Computed values

Q: What does r²SCAN give for an In atom (bonded to 6 O; 2.64 Å from the defect) at interstitial H (charge -1; as a hydroxyl; nearest metals In at 2.4 Å, Ga at 2.4 Å, In at 2.6 Å, In at 2.6 Å and In at 3.1 Å) in amorphous InGaO_x (In/Ga = 2/1) (remark: such values missed their lab check, which had only other elements; a learned potential made the glass; metals trap two of the electrons, and in HSE06 such forms are almost never as stable as charge +1; includes a lasting rearrangement of the glass)?
A: The ¹¹⁵In nuclear quadrupole coupling constant (C_Q) is 265 MHz and the η (EFG) is 0.82.

Task: estimate the r²SCAN result for an In atom (bonded to 6 O; 3.16 Å from the defect) at an O vacancy with one H 3.5 Å away (charge -1; as H on metal; the missing O was bonded to 1 In and 3 Zn; the metals nearest to the vacant site are Zn at 1.5 Å, Zn at 2.0 Å, Zn at 2.1 Å, In at 2.1 Å and In at 3.5 Å) in amorphous InZnO_x (In/Zn = 1/3) (remark: such values missed their lab check, which had only other elements; a learned potential made the glass; it may ionize in a larger cell; metals trap two of the electrons, and in HSE06 such forms are almost never as stable as charge +1).
Answer: ¹¹⁵In nuclear quadrupole coupling constant (C_Q) -339 MHz and η (EFG) 0.42

Q: What does r²SCAN with semicore states give for an In atom (bonded to 5 O at 2.03 to 2.29 Å) in amorphous In-Ga-Zn-O (In:Ga:Zn = 3:2:1) (undefected host, quenched structure no. 6) (remark: such values missed their lab check, which had only other elements; a learned potential made the glass)?
A: The ¹¹⁵In nuclear quadrupole coupling constant (C_Q) is 175 MHz.

Task: estimate the LAK on r²SCAN geometries result for an In atom (bonded to 5 O; 2.96 Å from the defect) at an O vacancy (charge 0; the missing O was bonded to 3 In and 1 Zn; nearest metals In at 2.0 Å, In at 2.1 Å, In at 2.5 Å, Zn at 2.8 Å and In at 3.0 Å) in amorphous InZnO_x (In/Zn = 2/1) (remark: such values missed their lab check, which had only other elements; a learned potential made the glass; it may ionize in a larger cell).
Answer: ¹¹⁵In nuclear quadrupole coupling constant (C_Q) -210 MHz

Q: What does LAK on r²SCAN geometries give for an In atom (bonded to 5 O at 2.05 to 2.39 Å) in amorphous In-Ga-Zn-O (In:Ga:Zn = 2:1:2) (undefected host, quenched structure no. 6) (remark: such values missed their lab check, which had only other elements; a learned potential made the glass)?
A: The ¹¹⁵In nuclear quadrupole coupling constant (C_Q) is 252 MHz.

Task: estimate the LAK on r²SCAN geometries result for an In atom (bonded to 6 O; 2.48 Å from the defect) at interstitial H (charge +1; as a hydroxyl; nearest metals In at 2.5 Å, Zn at 2.6 Å, In at 2.6 Å, Zn at 2.7 Å and Zn at 2.8 Å) in amorphous In-Ga-Zn oxide (In:Ga:Zn = 2:1:3) (remark: such values missed their lab check, which had only other elements; a learned potential made the glass).
Answer: ¹¹⁵In nuclear quadrupole coupling constant (C_Q) -159 MHz

Q: What does r²SCAN give for an In atom (bonded to 4 O; 3.96 Å from the defect) at an O vacancy with one H 3.2 Å away (charge -1; as H on metal; the missing O was bonded to 4 In; the metals nearest to the vacant site are In at 1.8 Å, In at 1.8 Å, In at 2.4 Å, In at 3.8 Å and In at 3.8 Å) in amorphous InGaO_x (In/Ga = 3/1) (remark: such values missed their lab check, which had only other elements; a learned potential made the glass; metals trap two of the electrons, and in HSE06 such forms are almost never as stable as charge +1)?
A: The ¹¹⁵In nuclear quadrupole coupling constant (C_Q) is 251 MHz and the η (EFG) is 0.77.

Task: estimate the r²SCAN result for an In atom (bonded to 4 O; to 5 O without the defect; 2.02 Å from the defect) at an O vacancy (charge 0; the missing O was bonded to 4 In; nearest metals In at 1.6 Å, In at 1.9 Å, In at 2.0 Å, In at 2.7 Å and In at 3.6 Å) in amorphous In-Ga-Zn-O (In:Ga:Zn = 4:1:1) (remark: such values missed their lab check, which had only other elements; a learned potential made the glass).
Answer: ¹¹⁵In nuclear quadrupole coupling constant (C_Q) 165 MHz and η (EFG) 0.45

Task: estimate the HSE06 on r²SCAN geometries result for an In atom (bonded to 6 O; to 5 O without the defect; 3.65 Å from the defect) at an O vacancy holding one H (charge +1; as H on metal; the missing O was bonded to 1 In and 2 Ga; nearest metals Ga at 1.7 Å, In at 2.2 Å, Ga at 2.4 Å, In at 3.2 Å and Ga at 3.6 Å) in amorphous InGaO_x (In/Ga = 1/2) (remark: such values missed their lab check, which had only other elements; a learned potential made the glass).
Answer: ¹¹⁵In nuclear quadrupole coupling constant (C_Q) 249 MHz

Task: estimate the r²SCAN result for an In atom (bonded to 6 O; 2.69 Å from the defect) at interstitial H (charge -1; as H on metal; nearest metals Ga at 1.6 Å, In at 2.0 Å, Ga at 2.7 Å, In at 2.7 Å and Ga at 3.3 Å) in amorphous InGaO_x (In/Ga = 1/1) (remark: such values missed their lab check, which had only other elements; a learned potential made the glass; usually not the lowest form at this charge).
Answer: ¹¹⁵In nuclear quadrupole coupling constant (C_Q) 186 MHz and η (EFG) 0.86

Q: What does HSE06 on r²SCAN geometries give for an In atom (bonded to 6 O; 3.94 Å from the defect) at an O vacancy (charge +2; the missing O was bonded to 3 In; nearest metals In at 2.2 Å, In at 2.4 Å, In at 2.6 Å, In at 3.0 Å and In at 3.4 Å) in amorphous form of In₂O₃ (remark: such values missed their lab check, which had only other elements; a learned potential made the glass)?
A: The ¹¹⁵In nuclear quadrupole coupling constant (C_Q) is -202 MHz.

Task: estimate the LAK on r²SCAN geometries result for an In atom (bonded to 6 O; 2.68 Å from the defect) at an O vacancy holding two H (charge +2; as one H on metal and a hydroxyl; the missing O was bonded to 4 In; nearest metals In at 2.1 Å, In at 2.5 Å, In at 2.6 Å, In at 3.1 Å and In at 3.7 Å) in amorphous In-Ga-Zn oxide (In:Ga:Zn = 3:1:1) (remark: such values missed their lab check, which had only other elements; a learned potential made the glass).
Answer: ¹¹⁵In nuclear quadrupole coupling constant (C_Q) 167 MHz